DFT results

PBEsol predicts that In2Ga3AlAs6 (P3m1) (+1% biaxial strain parallel to (0001)) has a strain normal to the (0001) plane of -0.544 %.

r2SCAN gives ordered Cd0.2Hg0.2Zn0.6S (R3m) (+0.8% biaxial strain parallel to (0001)) a strain normal to the (0001) plane of -0.541 %.

PBE gives YSc2In2N5 (R3m) (+1.5% biaxial strain parallel to (0001)) a strain normal to the (0001) plane of -0.778 %.

PBEsol predicts that ordered Al0.5In0.5GaS3 (R3) (-1.2% biaxial strain parallel to (0001)) has a strain normal to the (0001) plane of 0.930 %.

PBEsol predicts that InScO3 (P63/mmc) (+0.5% biaxial strain in the (0001) plane) has a strain normal to the (0001) plane of -0.374 %.

PBE+D3(BJ) predicts that ordered In0.5Ga0.5S0.25Se0.75 (P3m1) (-1.2% biaxial strain parallel to (0001)) has a strain normal to the (0001) plane of 0.728 %.

PBE gives Zr2MoRh3 (R-3m) (-3% biaxial strain parallel to (0001)) a strain normal to the (0001) plane of 2.538 %.

PBEsol predicts that CdZn5S6 (P3m1) (-1.5% biaxial strain parallel to (0001)) has a strain normal to the (0001) plane of 0.989 %.

PBEsol gives Zr2Ta3C5 (R-3m) (-2.4% biaxial strain in the (0001) plane) a strain normal to the (0001) plane of 1.617 %.

PBEsol gives LiMg2Mn3O8 (R3m) (-2.4% biaxial strain parallel to (0001)) a strain normal to the (0001) plane of 1.675 %.

PBE gives In2AlN3 (P3m1) (-2% biaxial strain in the (0001) plane) a strain normal to the (0001) plane of 1.224 %.

PBEsol predicts that TaN (P-62m) (+2% biaxial strain in the (0001) plane) has a strain normal to the (0001) plane of -0.870 %.

PBE+D3(BJ) predicts that beta-hafnium nitride chloride (+1% biaxial strain parallel to (0001)) has a strain normal to the (0001) plane of -0.735 %.

PBEsol predicts that Sc3Al2N5 (R-3m) (-1.5% biaxial strain in the (0001) plane) has a strain normal to the (0001) plane of 0.584 %.

PBE gives ZrMoN2 (P-3m1) (-1.5% biaxial strain parallel to (0001)) a strain normal to the (0001) plane of 0.744 %.

r2SCAN predicts that ordered AlAs0.5Sb0.5 (P3m1) (-1% biaxial strain parallel to (0001)) has a strain normal to the (0001) plane of 0.435 %.